First-principles data

[r²SCAN] trigonal AgNaGeF6 [P-31c]: average net Bader charge per Na atom = 0.91 e, average net Bader charge per Ag atom = 0.85 e, average net Bader charge per Ge atom = 2.79 e, average net Bader charge per F atom = -0.76 e
[r²SCAN] MnPd2 [Pnma]: average net Bader charge per Mn atom = 0.91 e, average net Bader charge per Pd atom = -0.46 e
[r2SCAN+rVV10] triclinic TlCsI2Br6 [P-1]: average net Bader charge per Cs atom = 0.86 e, average net Bader charge per Tl atom = 1.13 e, average net Bader charge per I atom = 0.18 e, average net Bader charge per Br atom = -0.39 e
[r²SCAN] monoclinic CaNF [C2/m]: average net Bader charge per Ca atom = 1.61 e, average net Bader charge per N atom = -0.75 e, average net Bader charge per F atom = -0.86 e
[r2SCAN+rVV10] monoclinic LuCa3Sb3 [Cc]: average net Bader charge per Ca atom = 1.38 e, average net Bader charge per Lu atom = 1.65 e, average net Bader charge per Sb atom = -1.93 e
[r²SCAN] tetragonal Ag2YSr [P4/mmm]: average net Bader charge per Sr atom = 1.27 e, average net Bader charge per Y atom = 1.60 e, average net Bader charge per Ag atom = -1.44 e
[r²SCAN] tetragonal Cu3PdLa2As4 [P-4m2]: average net Bader charge per La atom = 1.63 e, average net Bader charge per Pd atom = -0.45 e, average net Bader charge per Cu atom = 0.05 e, average net Bader charge per As atom = -0.74 e
[r2SCAN+U] FeB4O7 [P21/m]: average net Bader charge per Fe atom = 1.53 e, average net Bader charge per B atom = 2.44 e, average net Bader charge per O atom = -1.61 e
[r²SCAN] orthorhombic Ag2RhMg2 [Cmmm]: average net Bader charge per Mg atom = 1.57 e, average net Bader charge per Rh atom = -1.96 e, average net Bader charge per Ag atom = -0.59 e
[r2SCAN+rVV10] monoclinic DyPr2K3Te6 [C2/m]: average net Bader charge per K atom = 0.79 e, average net Bader charge per Pr atom = 1.79 e, average net Bader charge per Dy atom = 1.80 e, average net Bader charge per Te atom = -1.29 e
[r²SCAN] orthorhombic Mn3N4 [Pnma]: average net Bader charge per Mn atom = 1.63 e, average net Bader charge per N atom = -1.22 e
[r²SCAN] H-type La2Si2O7 [P-1]: average net Bader charge per La atom = 2.26 e, average net Bader charge per Si atom = 3.31 e, average net Bader charge per O atom = -1.59 e
[r²SCAN] ZrFe5 [P6/mmm]: average net Bader charge per Zr atom = 1.61 e, average net Bader charge per Fe atom = -0.32 e
[r²SCAN] Ni3P [P42/n]: average net Bader charge per Ni atom = 0.14 e, average net Bader charge per P atom = -0.41 e
[r²SCAN] orthorhombic Ir2LaSi [Cmcm]: average net Bader charge per La atom = 1.63 e, average net Bader charge per Ir atom = -1.40 e, average net Bader charge per Si atom = 1.17 e
[r2SCAN+rVV10] triclinic C20H34N2NiO10 [P-1]: average net Bader charge per N atom = -1.08 e, average net Bader charge per H atom = 0.15 e, average net Bader charge per Ni atom = 1.26 e, average net Bader charge per C atom = 0.40 e, average net Bader charge per O atom = -1.22 e
[r²SCAN] Ti3ZnAl2 [P4/mmm]: average net Bader charge per Ti atom = 0.86 e, average net Bader charge per Zn atom = -1.00 e, average net Bader charge per Al atom = -0.79 e
[r2SCAN+U] tetragonal CoZnCa4Si4O14 [P-4]: average net Bader charge per Ca atom = 1.66 e, average net Bader charge per Zn atom = 1.35 e, average net Bader charge per Co atom = 1.38 e, average net Bader charge per Si atom = 3.30 e, average net Bader charge per O atom = -1.61 e
[r2SCAN+rVV10] monoclinic C12H14O6 [P2_1/c]: average net Bader charge per C atom = 0.45 e, average net Bader charge per H atom = 0.13 e, average net Bader charge per O atom = -1.20 e
[r²SCAN] cubic Au4PdLa [F-43m]: average net Bader charge per La atom = 1.71 e, average net Bader charge per Pd atom = -0.30 e, average net Bader charge per Au atom = -0.35 e
[r2SCAN+rVV10] trigonal CaRe3(OH)3S4·3H2O [P-3]: average net Bader charge per Ca atom = 1.66 e, average net Bader charge per Re atom = 1.13 e, average net Bader charge per O atom = -1.27 e, average net Bader charge per H atom = 0.61 e, average net Bader charge per S atom = -0.73 e
[r²SCAN] ScMgZrZn [P4mm]: average net Bader charge per Sc atom = 1.23 e, average net Bader charge per Mg atom = 0.94 e, average net Bader charge per Zr atom = -0.36 e, average net Bader charge per Zn atom = -1.80 e
[r2SCAN+rVV10] monoclinic WMgO4 [C2/c]: average net Bader charge per Mg atom = 1.78 e, average net Bader charge per W atom = 3.06 e, average net Bader charge per O atom = -1.21 e
[r²SCAN] tetragonal Mn2As [P4/nmm]: average net Bader charge per Mn atom = 0.64 e, average net Bader charge per As atom = -1.27 e